DFT results

rev-vdW-DF2 run on α-cristobalite SiO₂(101) surface with 4.9 single silanol groups per nm², band of the Si-O stretch of OH bonded to Si (2 modes per cell) at the reacting site after the step O-HfCl3* + NH3 → O-HfCl2(NH2)* + HCl (earlier: HfCl4 binds at O-H and loses Cl as HCl), cell covering 1.6 square nanometres (remark: such values missed their lab check in r2SCAN+rVV10; the product may have lower forms) finished: intensity-weighted average harmonic wavenumber = 944 cm^-1